Calculated properties

[PET-MAD-S 1.6 (machine-learned potential)] Pb2ZrNbO6 (No. 225): V/N = 13.8 Å3/atom